r2SCAN run on amorphous InGaZnO4 of low density (5.53 g/cm³), Ga atom (bonded to 5 O; 3.40 Å from the defect) at an O vacancy holding one H (charge -1; as H on metal; the missing O was bonded to 1 Ga and 2 Zn; nearest metals Zn at 1.8 Å, Zn at 2.5 Å, Ga at 2.7 Å, Zn at 3.4 Å and Ga at 3.8 Å) (remark: not checked against measurements; a learned potential made the glass; metals trap two of the electrons, and in HSE06 such forms are almost never as stable as charge +1; without the cell's charged background, about 0.2 eV higher per unit of positive charge; with the core hole its sign may differ) finished: initial-state Ga 1s binding-energy shift (relative to its element's mean in the defect-free film) = -0.19 eV, initial-state Ga 1s binding-energy shift (relative to the same atom without the defect) = 0.03 eV